Calculated properties

[r²SCAN+rVV10] clean AlN(0001) slab with Al adatoms in 2×2 periodicity, neutral Sb atom on N's site, computational cell spanning 1.00 nm^2: mean length of the Sb atom's bonds to the host (in the sixth atomic layer) = 2.48 Å
[r²SCAN+rVV10] clean InN(10-10), neutral Sb atom on N's site, 1.61 nm² cell: average antimony–host bond length in the first atomic layer of the surface = 2.79 Å, bond length averaged over all bonds from a second-atomic-layer Sb atom to the host lattice = 2.78 Å, d̄_Sb-host, fourth atomic layer = 2.63 Å, d_avg of the Sb–host bonds with Sb in atomic layer 6 = 2.62 Å